According to DFT-LDA, VFe [Pm-3m] (on the lattice of VRu) has an average distance from each atom to its closest neighbor of 2.553 Å and a mean distance between the iron site and the 8 closest atoms of 2.553 Å. According to DFT (PBE), WNiSi [Amm2] (shear strain of +4.5% between the [010] and [100] directions) has an average distance from each atom to its closest neighbor of 2.409 Å, a shortest W–X distance (X in the first shell) of 2.630 Å and a maximum first-shell bond length around tungsten of 3.006 Å. At the DFT (PBEsol) level, LiBiHf2O6 [R3] (on the lattice of LiBiTi2O6) shows an average distance from each atom to its closest neighbor of 2.025 Å and an average distance from the Hf site to the atoms in its nearest-neighbour shell of 2.015 Å. At the DFT (PBEsol) level, ZrWTe₈ [P422] (+3.6% (001) biaxial strain, out-of-plane dimension fixed) shows an average distance from each atom to its closest neighbor of 2.850 Å, a shortest W–X distance (X in the first shell) of 2.839 Å and a maximum first-shell bond length around tungsten of 2.839 Å. At the DFT (PBEsol) level, CaMg₂Bi₂ [P3̄m1] (ε = +1% along [11̄00], all other strain components zero) shows an average distance from each atom to its closest neighbor of 2.996 Å, a shortest Mg–X distance (X in the first shell) of 2.924 Å and a maximum first-shell bond length around magnesium of 2.976 Å. At the DFT (PBEsol) level, SnGe₃Te₄ [R3̄m] (+2.4% (101̄0) biaxial strain, out-of-plane dimension fixed) shows an average distance from each atom to its closest neighbor of 3.005 Å, a shortest Ge–X distance (X in the first shell) of 2.982 Å and a maximum first-shell bond length around germanium of 3.025 Å. At the DFT (PBE) level, BiAlO₃ [R3m] (in the BiFeO₃ lattice) shows an average distance from each atom to its closest neighbor of 1.961 Å and a mean distance between the aluminum site and the 6 closest atoms of 2.048 Å. At the DFT (PBE) level, HfTaMoC₃ [C2/c] (ε = +2% along [010], all other strain components zero) shows an average distance from each atom to its closest neighbor of 2.231 Å, a shortest C–X distance (X in the first shell) of 2.219 Å and a maximum first-shell bond length around carbon of 2.320 Å. According to DFT (PBE), MgZn5O6 [P3m1] (on the lattice of CdZn5O6) has an average distance from each atom to its closest neighbor of 2.038 Å and a mean distance between the magnesium site and the 4 closest atoms of 2.028 Å. At the DFT (PBE) level, α-quartz-type GaAsO₄ (+3% (112̄0) biaxial strain, out-of-plane dimension fixed) shows an average distance from each atom to its closest neighbor of 1.744 Å, a shortest As–X distance (X in the first shell) of 1.718 Å and a maximum first-shell bond length around arsenic of 1.721 Å. According to DFT (PBE), SiO₂ [Ima2] (shear strain of +4.5% between the [001] and [100] directions) has an average distance from each atom to its closest neighbor of 1.631 Å, a shortest Si–X distance (X in the first shell) of 1.625 Å and a maximum first-shell bond length around silicon of 1.643 Å. At the DFT (PBEsol) level, an ultrathin sheet of HgGeCl₆ shows an average distance from each atom to its closest neighbor of 2.356 Å, a thickness t measured between outermost atomic centres of 2.737 Å, an a-axis length of 6.423 Å and a mean distance between the mercury site and the 6 closest atoms of 2.662 Å. According to PBE+D3(BJ), trigonal Te [P3121] (-4.5% uniaxial strain along [1-100], other dimensions held) has an average distance from each atom to its closest neighbor of 2.919 Å, a shortest Te–X distance (X in the first shell) of 2.918 Å and a maximum first-shell bond length around tellurium of 2.919 Å. According to r2SCAN meta-GGA, YScInN₃ [Imm2] (in the YScGaN₃ lattice) has an average distance from each atom to its closest neighbor of 2.222 Å and a mean distance between the indium site and the 6 closest atoms of 2.300 Å. At the DFT (PBE) level, AgAuCd₂Bi₂ [R3m] (+1% (0001) biaxial strain, out-of-plane dimension fixed) shows an average distance from each atom to its closest neighbor of 2.965 Å, a shortest Au–X distance (X in the first shell) of 2.959 Å and a maximum first-shell bond length around gold of 2.979 Å. At the DFT (PBE) level, Zn2SSe [P3m1] (+3% biaxial strain in the (0001) plane, other dimensions held) shows an average distance from each atom to its closest neighbor of 2.433 Å, a shortest S–X distance (X in the first shell) of 2.387 Å and a maximum first-shell bond length around sulfur of 2.454 Å. According to DFT (PBE), wurtzite HgTe (in the CdTe lattice) has an average distance from each atom to its closest neighbor of 2.865 Å and a mean distance between the mercury site and the 4 closest atoms of 2.867 Å. At the DFT (PBE) level, ZnGeN2 [Pna21] (on the lattice of ZnSiN2) shows an average distance from each atom to its closest neighbor of 1.861 Å and a mean distance between the germanium site and the 4 closest atoms of 1.829 Å. According to DFT (PBEsol), CdMnSeTe [Cm] (-1.5% (001) biaxial strain, out-of-plane dimension fixed) has an average distance from each atom to its closest neighbor of 2.575 Å, a shortest Te–X distance (X in the first shell) of 2.650 Å and a maximum first-shell bond length around tellurium of 2.767 Å. According to DFT (PBEsol), RhCuAl2 [P4/mmm] (on the lattice of NiCuAl2) has an average distance from each atom to its closest neighbor of 2.512 Å and a mean distance between the rhodium site and the 8 closest atoms of 2.527 Å. According to DFT (PBEsol), GeSi5N8 [R-3m] (+1.5% biaxial strain in the (0001) plane, other dimensions held) has an average distance from each atom to its closest neighbor of 1.837 Å, a shortest Si–X distance (X in the first shell) of 1.802 Å and a maximum first-shell bond length around silicon of 1.929 Å. According to DFT (PBEsol), Ba₂ZrTiO₆ [R3̄m] (in the Pb₂ZrTiO₆ lattice) has an average distance from each atom to its closest neighbor of 2.158 Å and a mean distance between the barium site and the 3 closest atoms of 2.852 Å. At the r²SCAN+D3(BJ) level, WMo₃S₈ [Pmm2] (+1.5% (010) biaxial strain, out-of-plane dimension fixed) shows an average distance from each atom to its closest neighbor of 2.411 Å, a shortest W–X distance (X in the first shell) of 2.406 Å and a maximum first-shell bond length around tungsten of 2.414 Å. At the DFT-LDA level, CoNiSi2 [Pmn21] (+1.12% shear strain between [001] and [010]) shows an average distance from each atom to its closest neighbor of 2.238 Å, a shortest Co–X distance (X in the first shell) of 2.241 Å and a maximum first-shell bond length around cobalt of 2.694 Å. According to r2SCAN meta-GGA, Ti₃Mo₃C₂N₄ [P3̄m1] (in the Hf₃Mo₃C₂N₄ lattice) has an average distance from each atom to its closest neighbor of 2.234 Å and a mean distance between the titanium site and the 6 closest atoms of 2.249 Å. At the DFT (PBEsol) level, WMoSi₄ [P2] (+1.5% (100) biaxial strain, out-of-plane dimension fixed) shows an average distance from each atom to its closest neighbor of 2.587 Å, a shortest W–X distance (X in the first shell) of 2.600 Å and a maximum first-shell bond length around tungsten of 2.681 Å. At the DFT (PBEsol) level, periclase (MgO) (ε = +3% along [111], all other strain components zero) shows an average distance from each atom to its closest neighbor of 2.126 Å, a shortest Mg–X distance (X in the first shell) of 2.126 Å and a maximum first-shell bond length around magnesium of 2.126 Å. At the DFT (PBEsol) level, SrPbZrRuO₆ [Pmmm] (in the BaSrZrRuO₆ lattice) shows an average distance from each atom to its closest neighbor of 2.164 Å and a mean distance between the lead site and the 12 closest atoms of 2.872 Å. At the r²SCAN+D3(BJ) level, W₂SeTe₃ [Pm] (ε = +3% along [010], all other strain components zero) shows an average distance from each atom to its closest neighbor of 2.687 Å, a shortest Se–X distance (X in the first shell) of 2.521 Å and a maximum first-shell bond length around selenium of 2.707 Å. At the DFT (PBEsol) level, BaPbTi2O6 [Pmm2] (on the lattice of BaPbZr2O6) shows an average distance from each atom to its closest neighbor of 2.020 Å and a mean distance between the titanium site and the 6 closest atoms of 2.103 Å. According to DFT (PBEsol), CoNi₃Cu₂Sn₂ [Pm] (+2.4% (010) biaxial strain, out-of-plane dimension fixed) has an average distance from each atom to its closest neighbor of 2.582 Å, a shortest Sn–X distance (X in the first shell) of 2.642 Å and a maximum first-shell bond length around tin of 2.760 Å. At the r2SCAN meta-GGA level, Pt₃Zn₃Sn₂ [Pmm2] (ε = +2% along [100], all other strain components zero) shows an average distance from each atom to its closest neighbor of 2.650 Å, a shortest Sn–X distance (X in the first shell) of 2.715 Å and a maximum first-shell bond length around tin of 3.018 Å.